First-principles data

At the optB88-vdW level, CuNO3 in R-3c (remark: doubtful: the gap is so narrow that the bands may be inverted) shows an orientationally averaged effective hole mass (harmonic average) of 1.828 m_0. According to r²SCAN, In3Ga2P4Sb in Cm, no. 8 (+1.5% shear strain between [100] and [010]) has a strain energy per atom of 0.520 meV/atom and a stress in shear of 0.443 GPa. According to PET-OMAD-S (machine-learned potential), MgP2 in Pna2_1, no. 33 has a compression modulus of 54 GPa. According to HSE06+D3(BJ), ScAs3Se6 in R3m, no. 160 has a volume of 22 Å3/atom. According to PBEsol, YbHgSn in P63mc (-1% biaxial strain in the (0001) plane) has a lowest optical phonon frequency at Γ (imaginary shown as negative) of 56.16 cm⁻¹. At the SevenNet-0 (machine-learned potential) level, BaKAuF6 in C2, no. 5 shows a formation energy per atom of -2.3 eV/atom. According to HSE06, SrCa2Te3 in P-3m1, no. 164 has a calculated Eg of 2.4 eV. At the MS-PBEl level, Na3Ag2AuF6 in C2/m (+1.6% biaxial strain in the (001) plane, other dimensions held) shows a strain energy per atom of 0.725 meV/atom and an average in-plane stress (tensile positive) of 0.750 GPa. At the GFN1-xTB (tight binding) level, B2NP in P-4m2, no. 115 shows a conduction-band effective mass of 0.63 m_0. At the PET-OMat-S (machine-learned potential) level, TiW4 in R-3m, no. 166 shows a volume of 16 Å3/atom. At the PBEsol+D3(BJ) level, RbO2Cl in Cmcm (+5.4% shear strain between [001] and [100]) shows a strain energy per atom of 1.073 meV/atom and a stress in shear of 0.336 GPa. According to r²SCAN, Al4BAs3Bi2 in R3m, no. 160 has a formation energy per atom of 0.0 eV/atom.